{"formula": "cadmium tin arsenide", "sg": "No. 115", "xc": "r²SCAN", "shear modulus (Hill average) [GPa]": 24.95, "Young's modulus (Hill average) [GPa]": 65.10, "elastic constant C11 [GPa]": 92.98, "elastic constant C12 [GPa]": 27.69, "elastic constant C13 [GPa]": 44.49, "elastic constant C33 [GPa]": 80.48, "expt.": "CdSnAs2 (I-42d): Young's modulus = 75.3 GPa"}
{"formula": "MgCd2Hg2Se5", "sg": "No. 119", "case": "uniaxially strained by -2.4% along [110]", "xc": "HSE", "mean transverse strain [%]": 1.000}
{"formula": "KGeBi", "sg": "No. 160", "xc": "SG4", "remark": "without LO-TO splitting", "highest zone-center phonon [cm-1]": 194}
{"formula": "zinc diarsenide", "sg": "No. 33", "case": "using the ZnP2 cell parameters", "xc": "GGA-PBEsol", "remark": "without LO-TO splitting", "highest zone-center phonon [cm-1]": 360}
{"formula": "TaMo5", "sg": "No. 65", "case": "under biaxial strain of +2% in the (001) plane, other dimensions fixed", "xc": "r²SCAN", "density of states within about 0.2 eV of the Fermi level [states/eV per atom]": 0.493, "energy relative to the unstrained cell [meV/atom]": 22.78, "mean in-plane stress, positive in tension [GPa]": 10.78}
{"formula": "CuAgCdSnS4", "sg": "No. 82", "xc": "GAM", "formation energy [eV/atom]": -0.33}
{"formula": "CaSiTeO6", "sg": "No. 149", "xc": "r²SCAN", "formation energy [eV/atom]": -2.31}
{"formula": "ordered Zn2Ga0.5Al0.5", "sg": "No. 47", "xc": "GGA-PBEsol", "bulk modulus [GPa]": 82}